| crystal | functional | remark | result |
|---|---|---|---|
| non-crystalline Zn<sub>0.58</sub>Ga<sub>0.24</sub>Mg<sub>0.18</sub>O<sub>x</sub> | r²SCAN+rVV10 | a learned potential made the glass | harmonic heat capacity (500 K) 0.622 J/(g K); harmonic heat capacity (600 K) 0.641 J/(g K) |
| non-crystalline Sn<sub>0.38</sub>Zn<sub>0.36</sub>Ga<sub>0.26</sub>O<sub>x</sub> | r²SCAN+rVV10 | a learned potential made the glass | harmonic heat capacity (100 K) 0.189 J/(g K); harmonic heat capacity (150 K) 0.276 J/(g K); harmonic heat capacity (200 K) 0.344 J/(g K); harmonic heat capacity (250 K) 0.395 J/(g K); harmonic heat capacity (300 K) 0.432 J/(g K); harmonic heat capacity (400 K) 0.479 J/(g K) |
| non-crystalline Ga<sub>0.31</sub>In<sub>0.29</sub>Sn<sub>0.21</sub>Zn<sub>0.19</sub>O<sub>x</sub> | r²SCAN+rVV10 | a learned potential made the glass | harmonic heat capacity (100 K) 0.182 J/(g K); harmonic heat capacity (150 K) 0.266 J/(g K); harmonic heat capacity (200 K) 0.331 J/(g K); harmonic heat capacity (250 K) 0.379 J/(g K); harmonic heat capacity (300 K) 0.414 J/(g K); harmonic heat capacity (400 K) 0.458 J/(g K) |
| non-crystalline Ge–Sb–Se (31 at.% Ge, 7 at.% Sb and 62 at.% Se) | r²SCAN+rVV10 | a learned potential made the glass | harmonic heat capacity (500 K) 0.306 J/(g K); harmonic heat capacity (600 K) 0.307 J/(g K) |
| non-crystalline SiCNH (atomic ratio Si:C:N:H = 13:43:15:29, density 1.940 g/cm³) | r²SCAN+rVV10 | a learned potential made the glass | harmonic heat capacity (500 K) 1.34 J/(g K); harmonic heat capacity (600 K) 1.49 J/(g K) |
| amorphous In55Zn39Ga6 oxide | r²SCAN+rVV10 | a learned potential made the glass | harmonic heat capacity (500 K) 0.462 J/(g K); harmonic heat capacity (600 K) 0.474 J/(g K) |
| amorphous Si37B34Y29 oxide | r²SCAN+rVV10 | a learned potential made the glass | harmonic heat capacity (500 K) 0.794 J/(g K); harmonic heat capacity (600 K) 0.843 J/(g K) |
| non-crystalline SiNH (atomic ratio Si:N:H = 54:12:34, density 2.168 g/cm³) | r²SCAN+rVV10 | a learned potential made the glass | harmonic heat capacity (100 K) 0.295 J/(g K); harmonic heat capacity (150 K) 0.469 J/(g K); harmonic heat capacity (200 K) 0.621 J/(g K); harmonic heat capacity (250 K) 0.745 J/(g K); harmonic heat capacity (300 K) 0.845 J/(g K); harmonic heat capacity (400 K) 0.989 J/(g K) |
| a-Fe–Nb–Ta–Si (56 at.% Fe, 16 at.% Nb, 12 at.% Ta and 16 at.% Si) | r²SCAN | a learned potential made the glass | harmonic heat capacity (100 K) 0.187 J/(g K); harmonic heat capacity (150 K) 0.251 J/(g K); harmonic heat capacity (200 K) 0.285 J/(g K); harmonic heat capacity (250 K) 0.304 J/(g K); harmonic heat capacity (300 K) 0.315 J/(g K); harmonic heat capacity (400 K) 0.327 J/(g K) |
| non-crystalline Al<sub>0.51</sub>Ti<sub>0.49</sub>O<sub>x</sub> | r²SCAN+rVV10 | a learned potential made the glass | harmonic heat capacity (100 K) 0.224 J/(g K); harmonic heat capacity (150 K) 0.387 J/(g K); harmonic heat capacity (200 K) 0.525 J/(g K); harmonic heat capacity (250 K) 0.635 J/(g K); harmonic heat capacity (300 K) 0.719 J/(g K); harmonic heat capacity (400 K) 0.831 J/(g K) |
| a-Si75C5H20 (2.280 g/cm3) | r²SCAN+rVV10 | a learned potential made the glass; the alloy has partly unmixed | harmonic heat capacity (500 K) 0.938 J/(g K); harmonic heat capacity (600 K) 0.975 J/(g K) |
| non-crystalline In–Ge–Te (13 at.% In, 47 at.% Ge and 40 at.% Te) | r²SCAN+rVV10 | a learned potential made the glass | harmonic heat capacity (100 K) 0.190 J/(g K); harmonic heat capacity (150 K) 0.218 J/(g K); harmonic heat capacity (200 K) 0.230 J/(g K); harmonic heat capacity (250 K) 0.237 J/(g K); harmonic heat capacity (300 K) 0.240 J/(g K); harmonic heat capacity (400 K) 0.244 J/(g K) |
| amorphous Si53Al47 oxynitride with 7% N | r²SCAN+rVV10 | a learned potential made the glass | harmonic heat capacity (100 K) 0.244 J/(g K); harmonic heat capacity (150 K) 0.405 J/(g K); harmonic heat capacity (200 K) 0.544 J/(g K); harmonic heat capacity (250 K) 0.660 J/(g K); harmonic heat capacity (300 K) 0.756 J/(g K); harmonic heat capacity (400 K) 0.897 J/(g K) |
| amorphous C54Si28N18 at 2.683 g/cm³ | r²SCAN+rVV10 | a learned potential made the glass; the alloy has partly unmixed | harmonic heat capacity (500 K) 1.07 J/(g K); harmonic heat capacity (600 K) 1.16 J/(g K) |
| non-crystalline HfAlO<sub>x</sub> (Hf:Al = 83:17) | r²SCAN+rVV10 | a learned potential made the glass | harmonic heat capacity (100 K) 0.118 J/(g K); harmonic heat capacity (150 K) 0.179 J/(g K); harmonic heat capacity (200 K) 0.228 J/(g K); harmonic heat capacity (250 K) 0.266 J/(g K); harmonic heat capacity (300 K) 0.294 J/(g K); harmonic heat capacity (400 K) 0.330 J/(g K) |
| amorphous C58Si32B10 at 2.629 g/cm³ | r²SCAN+rVV10 | a learned potential made the glass | harmonic heat capacity (100 K) 0.162 J/(g K); harmonic heat capacity (150 K) 0.337 J/(g K); harmonic heat capacity (200 K) 0.509 J/(g K); harmonic heat capacity (250 K) 0.663 J/(g K); harmonic heat capacity (300 K) 0.792 J/(g K); harmonic heat capacity (400 K) 0.985 J/(g K) |
| amorphous Hf67Mg33 oxide | r²SCAN+rVV10 | a learned potential made the glass | harmonic heat capacity (500 K) 0.385 J/(g K); harmonic heat capacity (600 K) 0.398 J/(g K) |
| non-crystalline Si<sub>0.64</sub>Na<sub>0.27</sub>P<sub>0.09</sub>O<sub>x</sub> | r²SCAN+rVV10 | a learned potential made the glass | harmonic heat capacity (500 K) 0.995 J/(g K); harmonic heat capacity (600 K) 1.05 J/(g K) |
| non-crystalline germanium-tellurium-sulfur (30 at.% Ge, 50 at.% Te and 20 at.% S) | r²SCAN+rVV10 | a learned potential made the glass | harmonic heat capacity (500 K) 0.266 J/(g K); harmonic heat capacity (600 K) 0.267 J/(g K) |
| non-crystalline Ga<sub>0.29</sub>In<sub>0.29</sub>Sn<sub>0.29</sub>Zn<sub>0.13</sub>O<sub>x</sub> | r²SCAN+rVV10 | a learned potential made the glass | harmonic heat capacity (500 K) 0.475 J/(g K); harmonic heat capacity (600 K) 0.490 J/(g K) |
| non-crystalline Zr<sub>0.52</sub>Y<sub>0.48</sub>O<sub>x</sub> | r²SCAN+rVV10 | a learned potential made the glass | harmonic heat capacity (100 K) 0.185 J/(g K); harmonic heat capacity (150 K) 0.287 J/(g K); harmonic heat capacity (200 K) 0.363 J/(g K); harmonic heat capacity (250 K) 0.417 J/(g K); harmonic heat capacity (300 K) 0.455 J/(g K); harmonic heat capacity (400 K) 0.502 J/(g K) |
| non-crystalline SiSrO<sub>x</sub> (Si:Sr = 93:7) | r²SCAN+rVV10 | a learned potential made the glass; the cells have voids | harmonic heat capacity (100 K) 0.256 J/(g K); harmonic heat capacity (150 K) 0.396 J/(g K); harmonic heat capacity (200 K) 0.513 J/(g K); harmonic heat capacity (250 K) 0.612 J/(g K); harmonic heat capacity (300 K) 0.696 J/(g K); harmonic heat capacity (400 K) 0.824 J/(g K) |
| amorphous As27Si6Te49S18 | r²SCAN+rVV10 | a learned potential made the glass | harmonic heat capacity (100 K) 0.196 J/(g K); harmonic heat capacity (150 K) 0.227 J/(g K); harmonic heat capacity (200 K) 0.244 J/(g K); harmonic heat capacity (250 K) 0.253 J/(g K); harmonic heat capacity (300 K) 0.260 J/(g K); harmonic heat capacity (400 K) 0.266 J/(g K) |
| amorphous Hf55La36Ta9 oxide | r²SCAN+rVV10 | a learned potential made the glass | harmonic heat capacity (100 K) 0.133 J/(g K); harmonic heat capacity (150 K) 0.191 J/(g K); harmonic heat capacity (200 K) 0.235 J/(g K); harmonic heat capacity (250 K) 0.267 J/(g K); harmonic heat capacity (300 K) 0.289 J/(g K); harmonic heat capacity (400 K) 0.318 J/(g K) |
| amorphous Zr57Ir26Ta17 | r²SCAN | a learned potential made the glass | harmonic heat capacity (100 K) 0.140 J/(g K); harmonic heat capacity (150 K) 0.163 J/(g K); harmonic heat capacity (200 K) 0.173 J/(g K); harmonic heat capacity (250 K) 0.178 J/(g K); harmonic heat capacity (300 K) 0.181 J/(g K); harmonic heat capacity (400 K) 0.184 J/(g K) |
| non-crystalline B<sub>0.56</sub>Si<sub>0.23</sub>Ca<sub>0.21</sub>O<sub>x</sub> | r²SCAN+rVV10 | a learned potential made the glass; the cells have voids | harmonic heat capacity (500 K) 1.06 J/(g K); harmonic heat capacity (600 K) 1.13 J/(g K) |
| amorphous Si60La26Al14 oxide | r²SCAN+rVV10 | a learned potential made the glass | harmonic heat capacity (100 K) 0.215 J/(g K); harmonic heat capacity (150 K) 0.321 J/(g K); harmonic heat capacity (200 K) 0.407 J/(g K); harmonic heat capacity (250 K) 0.477 J/(g K); harmonic heat capacity (300 K) 0.534 J/(g K); harmonic heat capacity (400 K) 0.618 J/(g K) |
| non-crystalline InAlSiO<sub>x</sub> (In:Al:Si = 88:6:6) | r²SCAN+rVV10 | a learned potential made the glass | harmonic heat capacity (500 K) 0.440 J/(g K); harmonic heat capacity (600 K) 0.454 J/(g K) |
| non-crystalline Ge–Sb–Te–Se (32 at.% Ge, 26 at.% Sb, 28 at.% Te and 14 at.% Se) | r²SCAN+rVV10 | a learned potential made the glass | harmonic heat capacity (100 K) 0.189 J/(g K); harmonic heat capacity (150 K) 0.216 J/(g K); harmonic heat capacity (200 K) 0.228 J/(g K); harmonic heat capacity (250 K) 0.234 J/(g K); harmonic heat capacity (300 K) 0.237 J/(g K); harmonic heat capacity (400 K) 0.241 J/(g K) |
| non-crystalline As–Te–S (35 at.% As, 53 at.% Te and 12 at.% S) | r²SCAN+rVV10 | a learned potential made the glass | harmonic heat capacity (100 K) 0.192 J/(g K); harmonic heat capacity (150 K) 0.220 J/(g K); harmonic heat capacity (200 K) 0.234 J/(g K); harmonic heat capacity (250 K) 0.241 J/(g K); harmonic heat capacity (300 K) 0.245 J/(g K); harmonic heat capacity (400 K) 0.249 J/(g K) |
| non-crystalline ScYO<sub>x</sub> (Sc:Y = 50:50) | r²SCAN+rVV10 | a learned potential made the glass | harmonic heat capacity (100 K) 0.208 J/(g K); harmonic heat capacity (150 K) 0.333 J/(g K); harmonic heat capacity (200 K) 0.426 J/(g K); harmonic heat capacity (250 K) 0.492 J/(g K); harmonic heat capacity (300 K) 0.538 J/(g K); harmonic heat capacity (400 K) 0.593 J/(g K) |
| a-Fe–Ta (89 at.% Fe and 11 at.% Ta) | r²SCAN | a learned potential made the glass; some cells are partly ordered | harmonic heat capacity (500 K) 0.345 J/(g K); harmonic heat capacity (600 K) 0.348 J/(g K) |